α-cristobalite SiO₂(101) slab bearing 4.9 single silanols (≡Si-OH) per square nanometer of surface, band of the bend of OH bonded to Si (mixed with the Si-O stretch of OH bonded to Si; one mode per cell) at the reacting site after the step O-HfCl3* + H2Se → O-HfCl2(SeH)* + HCl (earlier: HfCl4 binds at O-H and loses Cl as HCl), in-plane cell area of 1.6 nm² by rev-vdW-DF2 (remark: not checked against measurements; the product may have lower forms) → IR intensity per cell with the field normal to the surface 68 km/mol